Simulation summary

surface-fluorinated (-111)-oriented monoclinic HfO2 (fluorine areal density 18.3 nm⁻²), F atom (bonded to Mo; F-Mo 1.82 Å; one of 4 alike) of intact adsorbed MoF6, 0.76 nm⁻² coverage / HSE06 ΔSCF on r2SCAN+rVV10 geometries (remark: its lab check passed, but had no case like this; the surface is metastable, as it has a lower form; a bond of the surface opens; less sure, as electrons probably drifted into a level that the hole pulls down) / F 1s binding energy (referenced to the vacuum level of the adsorbate-free surface, calibrated to one measured line): 693.21 eV